Within WC, trigonal GeSi3 (P3m1, No. 156) (+0.8% (0001) biaxial strain) is found to have an electron effective mass of 0.26 electron masses.
Within DFT (PBEsol), cubic BAs ((001) in-plane biaxial strain of +2.4%, no out-of-plane cell relaxation) is found to have an electron effective mass of 0.30 electron masses.
Experiment gives unstrained SiC (3C, F-43m) an electron mass of 0.32 m_e (conductivity). Within GFN1-xTB (tight binding), 3C-SiC (F-43m) (+3% biaxial strain in the (110) plane, other dimensions held) is found to have an electron effective mass of 0.44 electron masses.
Within BLYP, CaZn2P2 (P-3m1) (-3% uniaxial strain along [0001]) is found to have an electron effective mass of 0.21 electron masses.
Within DFT (PBEsol), half-Heusler ZrCoSb (cell parameters taken from ZrCoBi) is found to have an electron effective mass of 1.75 electron masses.
CaAlSiH (P3m1) (-3% biaxial strain in the (0001) plane) was studied in PBEsol+D3, where its electron effective mass equals 0.36 electron masses.
2H delafossite AgInO2 was studied in GLLB-SC, where its electron effective mass equals 0.33 electron masses.
Within GLLB-SC, wurtzite MgSe (P6_3mc, No. 186) (-1% (0001) biaxial strain) is found to have an electron effective mass of 0.24 electron masses.
Within PBE+D3(BJ), cubic Cs3KF4 (Pm-3m, No. 221) is found to have an electron effective mass of 0.46 electron masses.
InB3N4 (P-43m) (-0.75% biaxial strain in the (001) plane) was studied in DFT (PBEsol), where its electron effective mass equals 0.97 electron masses.
LiBePS4 (I-4) was studied in rVV10, where its electron effective mass equals 1.28 electron masses.
Within DFT (PBEsol), delafossite ScCuO2 (R-3m) is found to have an electron effective mass of 0.66 electron masses.
tetragonal InGa2AlP4 (P-4m2, No. 115) was studied in PBE+D3 (remark: doubtful), where its electron effective mass equals 0.14 electron masses.
Measurements on GaP (F-43m) find an electron mass of 0.25 m_e (n-type, cyclotron mass, B along [100], pulsed-field cyclotron resonance). zinc-blende GaP (F-43m) (at 8 GPa) was studied in DFT (PBE), where its electron effective mass equals 0.31 electron masses.
Measurements on BP (zincblende, F-43m) at ambient pressure find an electron mass of 0.67 m_e (300 K). wurtzite BP (external pressure of 8 GPa) was studied in r2SCAN meta-GGA, where its electron effective mass equals 0.33 electron masses.
Within rSCAN, tetragonal InAl3P4 (P-4m2, No. 115) (remark: doubtful) is found to have an electron effective mass of 0.33 electron masses.
trigonal TiSiC2 (P3m1, No. 156) (uniaxial strain ε = -1% along [0001]) was studied in GLLB-SC (remark: doubtful), where its electron effective mass equals 0.34 electron masses.
wurtzite BeO (P6_3mc, No. 186) was studied in DFT (PBEsol), where its electron effective mass equals 0.59 electron masses.
In the lab, unstrained CdTe (F-43m) shows an electron mass of 0.11 m_e (density-of-states). zinc blende CdTe (F-43m, No. 216) ((001) in-plane biaxial strain of +1.5%, no out-of-plane cell relaxation) was studied in DFT (PBEsol), where its electron effective mass equals 0.05 electron masses.
Within DFT (PBE), SrMg2N2 (P-3m1) is found to have an electron effective mass of 0.20 electron masses.
rutile GeO2 was studied in DFT (PBEsol), where its electron effective mass equals 0.23 electron masses.
tetragonal Ba2BeN2 (I4/mmm, No. 139) was studied in PBE+D4 (remark: doubtful), where its electron effective mass equals 0.47 electron masses.
2H-SiGe (-0.8% (0001) biaxial strain) was studied in DFT (PBE), where its electron effective mass equals 0.26 electron masses.
When BaSnO3 (cubic perovskite, Pm-3m) is measured, the electron mass is 0.36 m_e (film, 7.6e+20 carriers per cm³, degenerate n-type). Within PW91, cubic BaSnO3 (Pm-3m, No. 221) (external pressure of 10 GPa) is found to have an electron effective mass of 0.20 electron masses.
Within r2SCAN meta-GGA, tetragonal MgIn2GeN4 (I-4, No. 82) is found to have an electron effective mass of 0.14 electron masses.
Within r2SCAN meta-GGA, hexagonal Li3P (P6_3/mmc, No. 194) ((11-20) in-plane biaxial strain of +2%, no out-of-plane cell relaxation) is found to have an electron effective mass of 0.32 electron masses.
Within DFT-LDA, tetragonal KLiTe (P4/nmm, No. 129) is found to have an electron effective mass of 0.23 electron masses.
Within BLYP, tetragonal CdZnS2 (P-4m2, No. 115) is found to have an electron effective mass of 0.13 electron masses.
rutile MgF2 (P42/mnm) (-2% uniaxial strain along [001]) was studied in DFT (PBEsol), where its electron effective mass equals 0.52 electron masses.
Within DFT (PBE), tetragonal MgHgS2 (P-4m2, No. 115) is found to have an electron effective mass of 0.15 electron masses.
Experiment gives unstrained ZnS (cubic, F-43m) an electron mass of 0.34 m_e. Within optB88-vdW, zinc blende ZnS (F-43m, No. 216) (+3% (001) biaxial strain) is found to have an electron effective mass of 0.16 electron masses.
Within DFT (PBEsol), antifluorite Na2Se (Fm-3m, No. 225) (external pressure of 3 GPa) is found to have an electron effective mass of 0.23 electron masses.